Calculated properties

With r²SCAN, we obtain for monoclinic BaCuO3Y [C2/m] a theoretical energy gap of 3.1 eV.

Calculations on trigonal H13Sr2Th4 [P3m1] with r²SCAN yield a bulk elastic modulus of 73 GPa.

With r²SCAN, we obtain for tetragonal C4Co3FeLu2Y2 [P-4m2] a bulk elastic modulus of 134 GPa.

Calculations on trigonal In3O3Sc [P-3m1] with r²SCAN yield a net magnetization of 0.0 μ_B/atom.

With r²SCAN, we obtain for orthorhombic AlH4Li [Pnma] (remark: the crystal is unstable) a H2 release energy of -0.11 eV per molecule.

With r²SCAN, we obtain for the (100) face of rock salt HfN a surface energy per unit area of 1.7 J m-2.

Calculations on orthorhombic Cr2InSi [Amm2] with r²SCAN (remark: the magnetic order is undecided) yield a max. atomic moment of 2.86 μB, a net magnetization of 0.30 T, a magnitude of the spin polarization at the Fermi level of 19 % and an energy change from FM to the most stable non-FM ordering of -228 meV per magnetic atom.

With r²SCAN, we obtain for tetragonal Fe4Mn4Ti3Zr [P-4m2] a net magnetization of 1.0 μ_B/atom.